Computed values

Formula	Symmetry	System	Functional	Remark	Formation energy [eV]
HgZnS2	R3m	V_{S} (q = 0) defect (next to 1 Hg and 3 Zn), 28-atom cell, μi = μi(pure element)	TM	doubtful: it includes the strain energy of another functional's geometry	1.9
sodium hexachloropalladate(IV) (Na2PdCl6)	-	Na_{Pd} (q = 0) defect in a sheet, 36-atom cell, μi = μi(pure element)	optB86b-vdW	doubtful: it includes the strain energy of another functional's geometry	2.3
RhAuCu4	F-43m	Au_{Cu} (q = 0) defect, 24-atom cell, μi = μi(pure element)	PBEsol	-	0.7
Pd8In2Bi	P4/mmm	V_{In} (q = 0) defect, 33-atom cell, μi = μi(pure element)	MACE-MPA-0 (machine-learned potential)	-	3.2
PtCu2Al	I-4m2	V_{Pt} (q = 0) defect, 32-atom cell, μi = μi(pure element)	r2SCAN+SOC	-	2.4
Rh14CuAl	P4/mmm	Al_{Rh} (q = 0) defect (site 4 of 5), 32-atom cell, μi = μi(pure element)	r2SCAN	-	-2.2
Pt5AgZn6	Cmmm	V_{Pt} (q = 0) defect (site 3 of 3), 36-atom cell, μi = μi(pure element)	HSE06	doubtful: it includes the strain energy of another functional's geometry	1.6
vanadyl phosphate (VPO5)	-	neutral vanadium antisite on the phosphorus site in a sheet, 28-atom cell, μi = μi(pure element)	PBEsol	-	0.1